Computed values

We ran DFT-r2SCAN on BaCaZn₂O₄ in P2₁/c, monoclinic and found that its shear modulus is 41 GPa and its Young's modulus is 105 GPa.